First-principles data

crystal  space group  functional  result
ThSe$_2$Cl$_2$  #12  r2SCAN+rVV10  net magnetic moment μ 0.00 μB per atom
HgAlS2  C2/m  DD-RSH-CAM with spin-orbit coupling  computed energy by which the lowest direct gap exceeds the band gap with the DD-RSH-CAM functional 0.28 eV